AgH3N3C3O3Cl (R3m, rhombohedral) / HSE06+BSE / binding energy of the lowest zero-momentum exciton: 2.397 eV / photon energy of the first optically allowed exciton resonance: 3.529 eV / refractive index n at 589 nm with electron-hole interaction: 1.855
KNaSn2Bi2 (P4mm, tetragonal) / HSE06 (remark: without LO-TO splitting) / ω_max(Γ): 129 cm⁻¹
Ga2Sb2TeS3Se2 (P1), on the lattice of Ga2Al2TeS3Se2 / HSE06 / minimum optical phonon frequency ω_min at the Γ point (imaginary modes negative): 40.77 cm⁻¹
Ru2Ni2GeSi (P4mm, tetragonal), in the Pt2Ni2GeSi lattice / rev-vdW-DF2 / density of states within about 0.2 eV of the Fermi energy: 1.193 states/eV per atom / DOS spin polarization near E_F: -20.16 % / maximum local spin moment: 0.706 Bohr magnetons
Ti4CN3 (I4/mmm, tetragonal) / PET-OMat-S (machine-learned potential) (remark: without LO-TO splitting) / ω_max(Γ): 649 cm⁻¹
TaNbMo6 (P4/mmm, tetragonal) / MS2 / density of states within about 0.2 eV of the Fermi energy: 0.488 states/eV per atom
BaCaIrAgN (Imma, orthorhombic) / r2SCAN / volume: 22.4 A^3/atom
ScGa2AlSb4 (C2/m) / r2SCAN / average distance from the Sc site to its 8 nearest neighbors: 3.012 Å
AgInC4N4 (P-43m, cubic) / PET-OMat-S (machine-learned potential) (remark: without LO-TO splitting) / ω_max(Γ): 2253 cm⁻¹
MgAlPSe (R3m, rhombohedral) / r2SCAN / average electron effective mass: 0.38 mₑ
K3Ag3P2 (R-3m, rhombohedral) / MACE-MPA-0 (machine-learned potential) (remark: without LO-TO splitting) / ω_max(Γ): 297 cm⁻¹
LiLa2AuO2Te2 (P-4m2, tetragonal) / r2SCAN+D3(BJ) / formation energy per atom: -2.30 eV per atom
Ga6NP2As3 (P3m1) / HSEsol / calculated band-gap energy: 0.00 eV
Sc2Te2Se (Cc, monoclinic) / HSE06 / average nearest-neighbor distance around Se (CN = 4): 2.761 Å / average nearest-neighbor distance around Te (CN = 4): 2.901 Å
SrCaO2 (I41/amd, tetragonal), -3% strain applied along the [110] axis / HSEsol / calculated band-gap energy: 4.88 eV
SrAg2SnSi (I4mm, tetragonal), in the SrMg2SnSi lattice / BLYP (remark: doubtful) / density of states within about 0.2 eV of the Fermi energy: 0.397 states/eV per atom